Simulation summary

Cu2Li (space group I4/mmm); GGA-PBE; DOS near EF (about ±0.2 eV): 0.308 states/eV per atom
Mo2WHfN4 (space group P3m1); r²SCAN; DOS near EF (about ±0.2 eV): 0.347 states/eV per atom
Hf3Sc (space group P63/mmc), under uniaxial strain of +1.6% in the [0001] direction, other dimensions fixed; GGA-PBE; DOS near EF (about ±0.2 eV): 0.768 states/eV per atom; strain energy Es: 3.168 meV per atom; longitudinal stress in uniaxial tension (+) or compression (−): 2.707 GPa
B2 MgLi (space group Pm-3m); AM05; DOS near EF (about ±0.2 eV): 0.407 states/eV per atom; avg. Fermi velocity vF: 9.022 10⁵ m/s